With HSE06 ΔSCF on r2SCAN geometries, we obtain for Sn on Mg's site in MgO (Fm-3m) (charge 0, atom: Mg with 6 O at 1.97 to 2.12 Å, 4.3 Å from the defect) (remark: such values missed their lab check, which had only other elements; the frozen core may make Mg's shifts 10 to 20% too large) a core-level Mg 2p binding-energy shift (relative to the perfect crystal) of -0.35 eV.